Computed values

* monoclinic Ti<sub>2</sub>CuSi<sub>2</sub>(2 0 -1) (C2/m): r2SCAN surface energy σ 1.85 J/m²
* MnP-type NiSi (Pnma): r2SCAN shear modulus G 93 GPa, Young's modulus of elasticity 239 GPa [lab value: NiSi (Pnma): Young's modulus = 132 GPa (average in polycrystalline thin film)]
* tetragonal Sc<sub>2</sub>SiS(0 0 1) (I4<sub>1</sub>/amd): r2SCAN surface energy σ 0.83 J/m²
* monoclinic Sc<sub>6</sub>O<sub>5</sub>(0 2 1) (C2/m): r2SCAN work function φ 3.12 eV
* tetragonal SrTe<sub>2</sub>(2 1 3) (I4/mcm): r2SCAN surface energy σ 0.46 J/m²
* tetragonal BaNd<sub>2</sub>ZnS<sub>5</sub> (I4/mcm): r2SCAN D<sub>calc</sub> 5.09 g/cm3, decomposition energy (negative if stable) 14 meV/atom
* Ti3NiAl2N (Fd-3m): PBEsol resistivity of a square wire of width 8 nm at 300 K 128.5 micro-ohm cm
* WC-type zirconium monotelluride: r2SCAN+rVV10 K<sub>0</sub> 104 GPa